First-principles data

Compound & Symmetry & System & Theory & Remark & Result \\
\hline
LaInC & P4/nmm, tetragonal & on the lattice of LaInO & rMS-RPBEl & doubtful & density of states within about 0.2 eV of the Fermi level 0.772 states/eV per atom \\
cubic ReO$_3$ & - & +1.5% uniaxial strain along [111], other dimensions held & LDA (VWN) & - & density of states within about 0.2 eV of the Fermi level 0.223 states/eV per atom; mean Fermi velocity 8.589 10⁵ m/s \\
Zr2VFe3 & R-3m & at 16 GPa & DFT (LDA) & doubtful: it relaxed to a cell whose proportions differ from the given one's by over 8% & density of states within about 0.2 eV of the Fermi level 1.038 states/eV per atom; spin polarisation near the Fermi level -6.81 %; largest spin moment on one atom 0.127 μB \\
ZrMoN & P4/nmm, tetragonal & -0.5% uniaxial strain along [110] & DFT (LDA) & - & density of states within about 0.2 eV of the Fermi level 0.431 states/eV per atom \\
Cs$_2$RbWF$_6$ & Fm-3m, cubic & - & DFT (LDA) & - & density of states within about 0.2 eV of the Fermi level 1.623 states/eV per atom \\
Hf$_2$PdIr & Fm-3m, cubic & - & r²SCAN+rVV10 & - & density of states within about 0.2 eV of the Fermi level 0.739 states/eV per atom \\
La$_2$NiGe$_3$ & Pmm2, orthorhombic & - & BEEF-vdW & - & density of states within about 0.2 eV of the Fermi level 0.494 states/eV per atom \\
TaO & P4/nmm & +1.2% uniaxial strain along [001] & DFT-r2SCAN & - & density of states within about 0.2 eV of the Fermi level 0.632 states/eV per atom; mean Fermi velocity 3.972 10⁵ m/s \\